Computed values

GaCl3 on a clean silicon (100) surface, p(2×2) reconstruction with asymmetric (buckled) dimers, intact molecule, surface coverage 0.85 nm^-2 / r²SCAN+rVV10 (remark: partly dissociated, with a bond stretched by over 18%; at best metastable, as a reacted form is lower in r2SCAN+rVV10) / adsorption-induced vacuum level shift: 0.23 eV